Within rev-vdW-DF2, solid Zn2(C7H21N2SSi2)2(Me)2 (C7H21N2SSi2 has SMILES C[S+]([N-][Si](C)(C)C)[N-][Si](C)(C)C) (molecular crystal, space group P21/c, 4 formula units per primitive cell) is found to have a mass density of 1.290 g/cm^3 and a lattice constant along the unique axis of 9.427 Å.
Within r2SCAN, the N self-interstitial paired with Al-site Zr in 2H-aluminium nitride (Cs geometry, charge q = -2) is found to have a ⟨d(N–Al)⟩ (defect N, 3 neighbors, 72-site cell, 1 k-point) of 1.976 Å and a total spin magnetic moment of 0 Bohr magnetons.
an As dangling bond (backed by three Ga) near the interface of HfO2 on GaAs(110) (1.2 Å into the GaAs from interface 2, the lower (110) face of GaAs against HfO2, total charge 0, reaction: As• + NH3 → As-NH2 + H) was studied in LC-ωPBE (remark: one path at one site in one model; the released atom ends up bonded, not free; not checked against measurements), where its initial-state energy on the reaction path, measured from the bare neutral dangling bond and isolated NH3 equals -0.35 eV, its apparent reaction barrier measured from the isolated neutral dangling bond and gaseous NH3 equals 2.25 eV and its energy of the final state with respect to the neutral dangling bond plus free NH3 equals 1.95 eV.
Within PBEsol on HSE06 geometries, Si on P's site in zinc-blende InP (F-43m) (charge 0, spin 1/2, about Cs symmetry, nucleus: In with 3 P at 2.55 to 2.59 Å and 1 Si at 2.56 Å, 2.56 Å from the atom with the most spin, mean of 2 alike) (remark: sensitive to the k-mesh; the isotropic part lacks core polarization) is found to have an isotropic hyperfine coupling constant a_iso for ¹¹⁵In of -18.7 MHz and a ¹¹⁵In dipolar hyperfine coupling T (A∥ = A_iso + 2T) of 6.04 MHz.
the aqueous cleavage of the Si-O bond of Si(OH)2F-OSi(OH)3 (a cluster model of SiO2) by HF (2 further explicit waters, etchant at 1 mol/L, associative path) was studied in ωB97M-V/SMD//B3LYP-D4 (remark: this method missed its lab check; the change with temperature is unreliable), where its maximum Gibbs energy rise from the reactants or any minimum to a later transition state at 80 °C equals 53.6 kJ/mol and its log10 of the Eyring rate constant per bond (s⁻¹) at 80 °C and 1 M etchant equals 4.9.
Within r2SCAN, an O atom (bonded to 2 Ga and 1 Zn; to 1 In, 2 Ga and 1 Zn without the defect; 3.66 Å from the defect) at an O vacancy holding one H (charge -1; as H on metal; the missing O was bonded to 2 In, 1 Ga and 1 Zn; nearest metals Ga at 2.1 Å, In at 2.2 Å, Zn at 2.2 Å, In at 2.4 Å and Zn at 3.2 Å) in non-crystalline In–Ga–Zn oxide with [In]:[Ga]:[Zn] = 1:3:2 (remark: not checked against measurements; a learned potential made the glass; it may ionize in a larger cell; metals trap two of the electrons, and in HSE06 such forms are almost never as stable as charge +1; without the cell's charged background, about 0.2 eV higher per unit of positive charge; with the core hole its sign may differ) is found to have an initial-state contribution to the O 1s binding energy shift from the average over O atoms in the defect-free film of -0.42 eV and a defect-induced initial-state shift in the O 1s binding energy of the same atom of -0.38 eV.
Within rev-vdW-DF2, Rh(hfac)(CO)2 adsorbed on Rh(111) precovered with 23.5 B per nm² (1.57 nm² cell, hfac: hexafluoroacetylacetonate) (remark: the surface itself rearranges; the layer has a lower arrangement that the search missed; the search may have missed a lower arrangement of the layer) is found to have a shortest Rh-B distance (adsorbate Rh, surface B) of 2.09 Å, a shortest C-B distance (adsorbate C, surface B) of 1.56 Å, a shortest O-B distance (adsorbate O, surface B) of 1.40 Å, a longest Rh–C bond in the adsorbed species of 2.01 Å, a longest C–O bond in the adsorbed species of 1.46 Å and a d(Rh–O) in the adsorbate of 2.19 Å.
Within rev-vdW-DF2, the reaction Ta(CH2)(CH3)* → Ta(CH3)* + CH2* on N-terminated ε-TaN(10-11) (remark: this method missed its lab check) is found to have an activation barrier relative to the adsorbed reactant of 0.69 eV.
The reaction B-O + H2 → B-H + H-O of one molecule with one B-O bond in amorphous Si30B8O72 (borosilicate glass, 4 B : 15 Si) (local environment of one typical 1.36 Å bond: 3 O around the attacked B, 1 B and 1 Si around the departing O, with a 125° bond angle at the latter) was studied in PBE0-D3(BJ) on r2SCAN+rVV10 geometries (remark: not checked against measurements; the glass is a bond-switching model), where its pre-reaction complex (PRC) formation energy from the free gas molecule and the empty glass host equals -0.14 eV.
Substitutional C paired with substitutional Bi in diamond cubic elemental silicon (Fd-3m, #227) (most favourable atomic arrangement for each defect charge) was studied in DD-r2SCAN, where its relaxation volume for q = -1, E_F at the VBM equals -6.3 Å^3, its relaxation volume of the defect with charge -1, electron chemical potential at the CBM equals -3.6 Å^3, its ∂E^f/∂ε_biax, (001) plane, tensile ε > 0, q = -1, E_F = VBM equals 49 meV/%, its dE_f/dε for uniaxial stress ∥ [110] (ε > 0 in tension, q = -1, E_F = E_VBM, min. over orientations) equals -41 meV/% and its maximum strain derivative of the defect formation energy over orientations, uniaxial tension along [110], charge state -1, Fermi level at the VBM equals 87 meV/%.
the decomposition of NH3* to NH2* + H* over silicon-terminated TaSi2(10-12) with preadsorbed nitrogen (7.9 atoms/nm²) (A = 1.53 nm²) was studied in harmonic transition-state theory on RPBE//rev-vdW-DF2 (remark: the barrier may be too high, as the path starts above the reactants' lowest state; the surface itself rearranges; the layer rearranges into a higher form than its reference, and a lower one may exist; the search may have missed a lower arrangement of the layer; may include a further rebuilding of the surface; any barrier to entering the layer is left out), where its decadic logarithm of the reactive sticking coefficient at 300 °C in the absence of blocking by the layer equals -6.1.
Within r2SCAN ΔSCF, an O atom (of a hydroxyl; neighbours In at 2.15 Å (which has 5 O), In at 2.17 Å (5 O); H at 0.974 Å; 0.97 Å from the defect) at interstitial H (charge -1; as a hydroxyl; nearest metals In at 2.6 Å, In at 2.7 Å, In at 2.9 Å, In at 3.2 Å and In at 3.2 Å) in amorphous In2O3 (remark: a learned potential made the glass; metals trap two of the electrons, and in HSE06 such forms are almost never as stable as charge +1; includes a lasting rearrangement of the glass; without the cell's charged background, about 0.2 eV higher per unit of positive charge) is found to have an E_B(O 1s) − ⟨E_B(O 1s, defect-free film)⟩ of 1.09 eV.
A Mo interstitial defect in tetragonal dizinc stannate (P4122, #91) was studied in DD-RSH-CAM (remark: the guest may have taken a host atom's site; this charge state isn't settled), where its d_min(Mo–O), q = +4 equals 1.93 Å and its d_min(Mo–O), q = +3 equals 2.06 Å.
Sn_3 on β-Si3N4(10-10) (4.5 NH2 nm⁻² and 4.5 NH nm⁻²) (lowest-energy flat-lying configuration) was studied in r2SCAN+rVV10, where its d_min(Sn-Sn) in the cluster equals 2.66 Å, its d_min to surface N equals 2.37 Å, its Σq_Bader over the cluster atoms equals -0.06 e, its Hirshfeld net spin population N↑ − N↓ of the cluster equals 0.0 Bohr magnetons and its cluster/support interaction energy with the isolated cluster kept at its adsorbed geometry (positive for attraction) equals 1.42 eV.
Within LAK on r2SCAN geometries, an O atom (neighbours Ga at 1.94 Å (which has 5 O), In at 2.13 Å (5 O), Ga at 2.15 Å (5 O), In at 2.18 Å (6 O); 2.41 Å from the defect) at an O vacancy holding one H (charge +1; as H on metal; the missing O was bonded to 1 In, 2 Ga and 1 Zn; nearest metals Ga at 1.8 Å, Zn at 2.1 Å, Ga at 2.3 Å, In at 2.4 Å and Ga at 3.5 Å) in non-crystalline In–Ga–Zn oxide with [In]:[Ga]:[Zn] = 1:4:1 (remark: such values missed their lab check; a learned potential made the glass) is found to have a ¹⁷O NMR quadrupolar coupling parameter C_Q of -2.40 MHz and an EFG tensor asymmetry of 0.62.
Within PBEsol, In solute substituting for Ta at the screw dislocation with Burgers vector 1/2⟨111⟩ in cubic elemental tantalum (Im-3m, #229) (Burgers vector b = 1/2⟨111⟩, ξ = ⟨111⟩, linear defect density of 1 per 8.5 Å) is found to have an In nearest-neighbour distance in bulk of 2.89 Å and a net charge on the indium atom from Löwdin population analysis, in the bulk of -0.74 e.
Within DD-r2SCAN, Al-site Mo in alpha-aluminum(III) oxide (R-3c, #167) (spin-polarized, total moment 2 μB at charge state -1 and 1 μB at charge state -2) is found to have a mass-weighted atomic displacement between the relaxed -1 and -2 charge states of 1.50 amu^½ Å and a maximum displacement of any atom between the q = -1 and q = -2 geometries of 0.13 Å.
An O atom (neighbours Ga at 1.87 Å (which has 3 O), Zn at 1.91 Å (4 O), Zn at 1.96 Å (4 O); 2.74 Å from the defect) at an O vacancy holding one H (charge -1; as H on metal; the missing O was bonded to 2 Ga and 1 Zn; nearest metals Zn at 1.7 Å, Ga at 1.7 Å, Ga at 2.1 Å, Zn at 3.4 Å and Ga at 3.5 Å) in non-crystalline Ga-Zn oxide of metal composition Ga:Zn = 1:1 was studied in r2SCAN (remark: such values missed their lab check; a learned potential made the glass; metals trap two of the electrons), where its ¹⁷O NMR quadrupolar coupling parameter C_Q equals 4.86 MHz and its EFG tensor asymmetry equals 0.40.
Within r2SCAN on r2SCAN+rVV10 geometries, an N atom (bonded to 2 C and Hf, and to Hf of the surface) of intact adsorbed Hf(NEtMe)4 on fluorinated m-HfO2(-111) at a coverage of 18.3 F atoms nm⁻² (coverage = 0.76/nm2) (remark: the surface is metastable, as it has a lower form; a bond of the surface opens) is found to have an initial-state Bader charge of N (no core hole) of -1.31 e, a net Bader charge of the core-ionized nitrogen atom, core-hole charge included of -1.22 e and a change in adsorbate Bader electron population from the ground state to the core-hole state (overestimates electron transfer) of 0.22.
Sn-site Co in rutile tin(IV) oxide (most favourable atomic arrangement for each defect charge) was studied in r2SCAN (remark: the supercell may bias an open shell's anisotropy; not checked against measurements), where its biaxial strain coefficient of the formation energy, (001) plane, tensile strain positive, charge state q = 0 equals 149 meV/% and its slope of defect formation energy vs. axial tensile strain, uniaxial stress in the [100] direction, q = 0 equals 30 meV/%.
Within r2SCAN, Al-Ta co-doped m-HfO2 (P21/c), 6.25 cat% Al and 6.25 cat% Ta (ε_xx = ε_yy = -2% referred to the polar phase's (001) plane, this phase's own lowest-energy orientation, one SQS realization, Hf28Al2Ta2O64) (remark: not checked against measurements) is found to have an energy above the polar Pca2_1 film of -53.0 meV per formula unit.
the transition state of the gas-phase addition WOF4 + BCl3 → W(BCl2O)ClF4 (singlet path) was studied in ωB97X-D3(BJ), where its magnitude of the imaginary wavenumber equals 137 cm-1 and its total Hirshfeld charge of the reactant 1 fragment equals -0.12 e.
Within r2SCAN+rVV10, Se-site Bi in monoclinic diarsenic triselenide (P21/c, #14) (4e Wyckoff site, 2 As neighbours, mean distance 2.45 Å) is found to have a d_min(Bi–As), q = 0 of 2.79 Å, a displacement of Bi from the lattice site in charge state 0 of 0.44 Å, a d_min(Bi–As), q = -1 of 2.77 Å and a displacement of Bi from the lattice site in charge state -1 of 0.46 Å.
Within transition-state theory on HSE06-D3(BJ)//r2SCAN+rVV10 with a ωB97M-V cluster correction, the reaction O-InEt2* + NH3 → O-InEt(NH2)* + C2H6 (co-reactant's ligand exchange; following O-H* + InEt3 → O-InEt2* + C2H6; the grafted In is bonded to one O and one OH of the surface) on (101)-oriented alpha-cristobalite SiO2 with a silanol number of 4.9 OH/nm2 (all single silanols) (simulation cell of area 1.63 nm²) (remark: r2SCAN+rVV10 missed its lab check on barriers; a lower path may exist) is found to have a log10(k/s⁻¹) from the adsorbed state at 300 °C of 2.7 and a log10(k/s⁻¹) from the adsorbed state at 400 °C of 4.2.